TaN [P6<sub>3</sub>mc, #186] by DFT-PBE → bulk modulus K 248 GPa; vs experiment: TaN (phase not stated): bulk modulus 288 GPa